Simulation summary

Q: What does HISS give for single hydrogen atom at an oxygen vacancy site in amorphous In-Al-Zn oxide, cation ratio In:Al:Zn = 3:1:2 (remark: a learned potential made the glass; not checked against measurements)?
A: The spread (1σ) over sites in the reaction energy per H of H2 gas filling the vacancy, with charge 0 empty and +1 filled and the Fermi energy at the CBM is 0.64 eV and the spread (1σ) over sites in the reaction energy per H of H2 gas filling the vacancy, with charge +2 empty and +1 filled and the Fermi energy at the CBM is 0.59 eV.